| formula | symmetry | case | functional | result |
|---|---|---|---|---|
| Σ5(310) boundary in aluminum decorated with gold and magnesium | - | - | PBE | boundary energy -0.181 J/m²; work of separation 1.71 J/m²; segregation energy -0.538 eV per solute |
| RhIrB2 | P-6m2 | - | PBE | volume 10.4 Å³/atom |
| GaHf₁₁N₁₂ | P6̄m2 | compare: mixture | PBEsol | band gap in PBEsol 0.00 eV |
| Cs₂Pt₃S₄ | Fmmm | H at an interstitial site | r²SCAN+rVV10, against HSE06's band edges | defect's donor level, below the conduction-band bottom 0.96 eV; defect's acceptor level, above the valence-band top 2.16 eV; defect's deepest level, from the nearer band edge 0.96 eV |